NiFeSe₄ [P2/m]
functional: r2SCAN meta-GGA
density: 6.76 g/cc
energy above the convex hull of competing phases: 25 meV atom⁻¹
cohesive energy E_c: 3.54 eV atom⁻¹

PtAu₂ZrO₅ [Pmn2₁]
functional: r2SCAN meta-GGA
density: 10.03 g/cc
energy above the convex hull of competing phases: 71 meV atom⁻¹
cohesive energy E_c: 5.01 eV atom⁻¹
density of states at the Fermi level: 0.13 per eV per atom

FeMo2O4 [Ima2]
functional: r2SCAN meta-GGA
ΔH_f: -1.7 eV atom⁻¹

Ru₇C [P6₃/mmc]
functional: r2SCAN meta-GGA
net magnetization: 0.0 μB per atom

MnVN [P4/nmm]
functional: r2SCAN meta-GGA
density: 6.47 g/cc
cohesive energy E_c: 5.07 eV atom⁻¹
density of states at the Fermi level: 0.378 per eV per atom

Ni₂Al [I4/mmm]
functional: a learned potential, on a structure that the potential relaxed and DFT didn't
mean atomic volume of the structure optimised with a machine-learned potential and not with DFT: 11.37 Å³ per atom
E_f (MLIP energy and geometry, not DFT-relaxed): -0.452 eV atom⁻¹
ΔE_MLIP vs. competing phases (MLIP-relaxed, not DFT-relaxed): 78 meV atom⁻¹

MnFe6In4TiO18 [P21212], (010) surface
functional: r²SCAN+U
remark: may be polar
surface formation energy: 1.0 J/m^2

Ti₇B₃ [Pmn2₁]
functional: r2SCAN meta-GGA
average volume per atom: 13 Å³ per atom

CoSbO₄ [I4₁md]
functional: r²SCAN+U
modulus of elasticity in tension: 280 GPa

Li₂IrTeSe₅ [P1]
functional: r2SCAN meta-GGA
average volume per atom: 24 Å³ per atom

Zn₃MoO₆ [P31m]
functional: r2SCAN meta-GGA
ΔH_f: -1.7 eV atom⁻¹

Y₃GeTaCl₅ [P1]
functional: r²SCAN+rVV10
average volume per atom: 27 Å³ per atom